DFT results

formula, system, theory, remark, isotropic ¹¹⁵In hyperfine coupling [MHz], principal ¹¹⁵In hyperfine value (smallest in size) [MHz], principal ¹¹⁵In hyperfine value (middle in size) [MHz], principal ¹¹⁵In hyperfine value (largest in size) [MHz]
a-InGaZnO4, "In atom (neighbours O at 2.13, 2.18, 2.20 and 2.33 Å; nearest metal Zn at 3.07 Å; 2.33 Å from the defect) with the most spin in its sphere at an O vacancy with one H 2.5 Å away (charge 0; as H on metal; the missing O was bonded to 2 In and 2 Zn; the metals nearest to the vacant site are In at 2.3 Å, Zn at 2.4 Å, Zn at 2.4 Å, In at 2.8 Å and Zn at 2.9 Å)", r²SCAN, not checked against measurements; a learned potential made the glass; it may ionize in a larger cell; this method's Ga and In couplings were 30 to 70% too small in two measured radicals; the isotropic part lacks core polarization; this form is never the stable one in HSE06, 5225, 5192, 5199, 5284